Crystal & Symmetry & System & observed & Theory & Remark & Result \\
\hline
Cu2SnSe2S & Cmc21 & - & - & Boltzmann equation in r2SCAN & without scattering by electrons & ratio of the largest to the smallest principal lattice thermal conductivity at 300 K calculated with r2SCAN 1.16; minimum over directions of the r2SCAN lattice thermal conductivity (LTC) at 300 K 5.13 W/(m K); direction-averaged lattice contribution to the thermal conductivity at 300 K from Boltzmann transport theory at the r2SCAN level 5.50 W/(m K) \\
D019 MgCd3 & P63/mmc & - & - & PBEsol with the coupling to phonons & - & electronic specific heat coefficient γ 4.04 mJ/(mol K²) \\
monoclinic Zr₄GeSb₇ & Pm & - & - & r2SCAN & - & signed spin polarisation of the current (majority +, minority −) 0.00 %; smallest principal plasma frequency 1.07 eV; largest principal plasma frequency 3.26 eV; ρλ 37.7 10⁻¹⁶ Ω m²; (ρλ)_min (best transport axis) 23.4 10⁻¹⁶ Ω m²; product of bulk resistivity and mean free path along the least favourable axis 164.8 10⁻¹⁶ Ω m² \\
MgGaTi(PO4)3 & R3c & - & - & r2SCAN+U & - & shear modulus μ 68 GPa; E-modulus 176 GPa \\
hexagonal Th₂NiSi₃ & P6̄m2 & - & - & r2SCAN & - & B0 125 GPa \\
trigonal BaAs₂O₆ & P3̄1m & - & - & DD-r2SCANH with spin-orbit coupling & - & difference between the lowest direct and fundamental band gaps (E_dir − Eg) in DD-r2SCANH 0.28 eV \\
Pd2HfIn & Fm-3m & (211) surface & - & LDA & perhaps lowered by a distortion & surface energy σ 1.82 J m-2 \\
hexagonal Sc₄AsTe₃ & P6₃/mmc & gap: HSE06 & - & r2SCAN+rVV10, with independent particles & - & thickness giving an optical density (OD) of 3 at a wavelength of 193 nm 53 nm; n_film(193 nm) 1.92; k_film(193 nm) 2.01 \\
tetragonal YTiSi & P4/nmm & - & - & r2SCAN & - & ΔEf -0.74 eV/atom \\
orthorhombic In₂TiO₅ (indium titanate) & Pnma & - & - & HSE06, of the electrons alone, at long wavelengths & - & linear birefringence 0.118; refr. index 2.138 \\
orthorhombic In₈SiO₁₄ & Pmc2₁ & - & - & r2SCAN & - & calculated Kane energy EP of the lowest direct interband transition 0.04 eV \\
cubic V₆CoNi (210) surface & Pm3̄ & spin polarization neglected & - & r2SCAN & - & surface energy σ 3.13 J m-2 \\
tetragonal Cu₂HgSiS₄ & I4̄2m & temperature: 600, bands: hse06, doping: 19 & - & Boltzmann transport at a constant relaxation time (r2SCAN's bands fitted to HSE06's, with spin-orbit coupling) & - & Seebeck coefficient at 600 K and a hole concentration of 10¹⁹ cm⁻³ in the constant relaxation time approximation 527 uV/K; hole inertial (conductivity) effective mass at 600 K for p = 10¹⁹ cm⁻³ 1.04 m_e; p-type complexity factor Nv*K* at 600 K and p = 10¹⁹ cm⁻³ 5.0; p-type PF_max (600 K, τ = 10 fs) 63.5 μW/(cm K²); best-axis power factor S²σ at optimal hole doping at 600 K for a relaxation time of 10 fs 72.5 μW/(cm K²); ratio of the maximum p-type power factor along the best axis to the worst-axis power factor at the same carrier concentration and 600 K 1.6 \\
BiInO4 & P2/c & - & - & r2SCAN & - & B0 146 GPa \\
Li2CdSnS4 & I-42m & - & - & r2SCAN+rVV10 & - & volumetric mass density 3.47 g/cm³; ΔE vs. competing phases -8 meV per atom; E_coh 3.53 eV/atom \\
monoclinic Fe₃Pd₈ (113) surface & C2/m & - & - & r2SCAN & - & WF 4.82 eV \\
monoclinic Zr₅N₆ & C2/m & - & - & r2SCAN, harmonic & - & lowest optical phonon frequency ω_opt(Γ) in r2SCAN (< 0 if imaginary) 119 cm⁻¹; r2SCAN maximum zone-center phonon frequency without the nonanalytic correction 608 cm⁻¹; lowest cell-doubling phonon frequency (r2SCAN, negative if imaginary) 90 cm⁻¹; phonon ω_min (r2SCAN, negative if imaginary, else 0) 0 cm⁻¹; ω_max (r2SCAN) 608 cm⁻¹; first moment of the normalized r2SCAN phonon density of states 345 cm⁻¹ \\
hexagonal pentatantalum trisilicide & P6₃/mcm & - & - & r2SCAN, intrinsic part, bands filled at 300 K & - & spin Hall conductivity (r2SCAN) -1054 ħ/e S/cm; SHC for spin along the spin-current direction (r2SCAN) 72 ħ/e S/cm \\
BaPdGe2 & Pmmn & - & - & r2SCAN with the coupling to phonons & - & r2SCAN Sommerfeld coefficient 3.83 mJ/(mol K²) \\
monoclinic Ag₂CdSnSeS₃ & Cm & - & - & r2SCAN+rVV10 & - & magnetic moment 0.00 Bohr magnetons per atom \\
ferroelectric strontium bismuth tantalate (111) surface & - & - & - & r2SCAN & - & surface energy σ 0.99 J m-2 \\
NiAs-type aluminum phosphide & P6₃/mmc & - & AlP (F-43m): bulk modulus 95 GPa & r2SCAN & - & B0 114 GPa \\
orthorhombic FeB₂ (iron diboride) & Pnma & temperature: 300 & - & Boltzmann equation in the hybrid HSE06 & - & average lattice thermal conductivity at 300 K from the Boltzmann transport equation (HSE06) 54.99 W/(m K); HSE06 Boltzmann-transport lattice thermal conductivity κl along the poorest-conducting direction at 300 K 52.63 W/(m K); ratio of κL along the most conductive direction to that along the least conductive at 300 K (Boltzmann transport, HSE06) 1.09; phonon ⟨Γ/ω⟩ at 300 K (HSE06, BTE) 0.41 %; κC/(κP + κC) at 300 K (phonon BTE, HSE06) 0.42 % \\
Y2Pd4P3 & I-4m2 & - & - & r2SCAN & - & shear modulus μ 35 GPa; E-modulus 97 GPa \\
orthorhombic Cu₆Ag & Immm & - & - & r2SCAN & - & atomic volume 12.3 A^3/atom \\
HfFeAl & Amm2 & - & - & r2SCAN & - & ΔEf -0.39 eV/atom \\
Dy4AlS2 & Cmcm & - & - & r2SCAN & - & volumetric mass density 7.27 g/cm³; ΔE vs. competing phases 10 meV per atom; DOS at the Fermi level 0.61 per eV per atom \\
ZrAl3-type Pd₃In & - & - & - & r2SCAN & - & ΔEf -0.50 eV/atom \\
rhombohedral TlPm₂I₂ & R3̄m & - & - & rev-vdW-DF2 & - & volumetric mass density 7.06 g/cm³; ΔE vs. competing phases 1 meV per atom; DOS at the Fermi level 0.38 per eV per atom \\
monoclinic Cu₂B₂Te₃Se & C2 & - & - & Boltzmann equation in r2SCAN & - & off-diagonal share of the lattice thermal conductivity at 300 K from r2SCAN Boltzmann transport 1.10 %; ratio of κL in the most conductive direction to that in the least conductive at 300 K (Boltzmann transport, r²SCAN) 1.12; r2SCAN BTE phonon thermal conductivity κph in the direction of poorest heat conduction at 300 K 7.97 W/(m K); ⟨Γ/ω⟩ (phonon BTE, r2SCAN, 300 K) 0.95 %; mean phonon thermal conductivity at 300 K calculated with the r2SCAN functional 8.58 W/(m K) \\
cubic ZrAuIn & F4̄3m & - & - & Boltzmann equation in r2SCAN & - & off-diagonal share of the lattice thermal conductivity at 300 K from r2SCAN Boltzmann transport 0.00 %; ratio of κL in the most conductive direction to that in the least conductive at 300 K (Boltzmann transport, r²SCAN) 1.00; r2SCAN BTE phonon thermal conductivity κph in the direction of poorest heat conduction at 300 K 12.75 W/(m K); mean relative phonon linewidth at 300 K (r2SCAN) 0.5 %; direction-averaged lattice contribution to the thermal conductivity at 300 K from Boltzmann transport theory at the r2SCAN level 12.75 W/(m K) \\
Dy3GaTe2 & C2/m & temperature: 300 & - & Boltzmann equation in r2SCAN & - & mean relative phonon linewidth at 300 K (r2SCAN) 0.7 %; off-diagonal share of the lattice thermal conductivity at 300 K from r2SCAN Boltzmann transport 3.00 % \\